Computed values

rock-salt aluminum nitride, +1.5% [001] uniaxial strain, lateral dimensions fixed
functional: MEAM (force field)
energy relative to the unstrained cell: 2.630 meV/atom
uniaxial stress, positive in tension: 6.270 GPa

KNi2S2 (space group I4/mmm)
functional: r2SCAN
bulk modulus: 46 GPa

beta-gallium nitride
functional: GLLB-SC
electron effective mass: 0.18 electron masses
expt.: electron mass = 0.15 m_e (zincblende)

Ag3AsSe3 (space group R3c)
functional: HSE06@PBE
theoretical band gap: 1.40 eV